Q: What does DFT-r2SCAN give for ordered Zr0.75Ti0.25Fe2 in R3m, no. 160?
A: The log moment slope with log volume is 1.09 and the hydrostatic bulk modulus is 139 GPa.